## Nb5Ga2Sb [I4/mcm], (001) surface
the study of adsorption in HSE06 (starting from r2SCAN's structures) results
hybrid-DFT (HSE06) adsorption energy for *O: -3.363 eV

## Ag₂ZnSnTe₄ (100) [I4̄]
the study of adsorption in HSE06 (starting from r2SCAN+rVV10's structures) results
hybrid-DFT (HSE06) adsorption energy for *O: 1.46 eV
hybrid-DFT (HSE06) adsorption energy for *S: -0.33 eV
ΔΔE_ads(O − S) from HSE06 hybrid DFT: 1.79 eV

## B20 RuGe (100)
the study of adsorption in HSE06 (starting from r2SCAN+rVV10's structures) results
hybrid-DFT (HSE06) adsorption energy for *O: 0.86 eV
hybrid-DFT (HSE06) adsorption energy for *S: -0.95 eV
ΔΔE_ads(O − S) from HSE06 hybrid DFT: 1.817 eV

## W₂N₃ (111) [Cm]
the study of adsorption in HSE06 (starting from r2SCAN's structures) results
hybrid-DFT (HSE06) adsorption energy for *O: -1.055 eV

## ordered Mg₀.₂₅Zn₀.₇₅Te (102) [I4̄2m]
the study of adsorption in HSE06 (starting from r2SCAN+rVV10's structures) results
hybrid-DFT (HSE06) adsorption energy for *O: 1.59 eV
hybrid-DFT (HSE06) adsorption energy for *S: 0.45 eV
ΔΔE_ads(O − S) from HSE06 hybrid DFT: 1.15 eV

## HfCuGe [I4/mmm], (112) surface
the study of adsorption in HSE06 (starting from r2SCAN's structures) results
hybrid-DFT (HSE06) adsorption energy for *O: -0.775 eV

## Ga₂SiTe (110) [I4̄2d]
the study of adsorption in HSE06 (starting from r2SCAN+rVV10's structures) results
hybrid-DFT (HSE06) adsorption energy for *O: -0.04 eV
hybrid-DFT (HSE06) adsorption energy for *S: -0.45 eV
ΔΔE_ads(O − S) from HSE06 hybrid DFT: 0.41 eV

## Sc₂Se₃ (100) [Fddd]
the study of adsorption in HSE06 (starting from r2SCAN+rVV10's structures) results
hybrid-DFT (HSE06) adsorption energy for *O: 1.34 eV
hybrid-DFT (HSE06) adsorption energy for *S: 0.05 eV
ΔΔE_ads(O − S) from HSE06 hybrid DFT: 1.29 eV

## Sc₂PdGe (100) [P2₁/m]
the study of adsorption in HSE06 (starting from r2SCAN's structures) results
hybrid-DFT (HSE06) adsorption energy for *O: -2.027 eV

## zinc-blende GaN [F-43m], (110) surface
the study of adsorption in HSE06 (starting from r2SCAN's structures) results
hybrid-DFT (HSE06) adsorption energy for *O: 2.68 eV
hybrid-DFT (HSE06) adsorption energy for *S: -0.10 eV
ΔΔE_ads(O − S) from HSE06 hybrid DFT: 2.78 eV

## CdGeP₂ chalcopyrite (100)
the study of adsorption in HSE06 (starting from r2SCAN's structures) results
hybrid-DFT (HSE06) adsorption energy for *O: -0.14 eV
hybrid-DFT (HSE06) adsorption energy for *S: -1.14 eV
ΔΔE_ads(O − S) from HSE06 hybrid DFT: 1.00 eV

## Y10S19 [P42/n], (001) surface
the study of adsorption in HSE06 (starting from r2SCAN+rVV10's structures) results
hybrid-DFT (HSE06) adsorption energy for *O: 1.09 eV
hybrid-DFT (HSE06) adsorption energy for *S: 0.34 eV
ΔΔE_ads(O − S) from HSE06 hybrid DFT: 0.75 eV

## Y3Ni3Cu [Cmcm], (021) surface
the study of adsorption in HSE06 (starting from r2SCAN's structures) results
hybrid-DFT (HSE06) adsorption energy for *O: -2.40 eV
hybrid-DFT (HSE06) adsorption energy for *N: -1.91 eV
ΔΔE_ads(N − O) from HSE06 hybrid DFT: 0.493 eV

## Ca₆Pd₅ (001) [I4/mmm], slab: large
the study of adsorption in HSE06 (starting from r2SCAN's structures) results
hybrid-DFT (HSE06) adsorption energy for *O: -2.06 eV

## Zr3NiGe3 [C2/m], (20-1) surface
the study of adsorption in HSE06 (starting from r2SCAN's structures) results
hybrid-DFT (HSE06) adsorption energy for *O: -1.23 eV

## Cu₂HgSnTe₂Se₂ (100) [C2]
the study of adsorption in HSE06 (starting from r2SCAN+rVV10's structures) results
hybrid-DFT (HSE06) adsorption energy for *O: 2.00 eV
hybrid-DFT (HSE06) adsorption energy for *S: 0.94 eV
ΔΔE_ads(O − S) from HSE06 hybrid DFT: 1.06 eV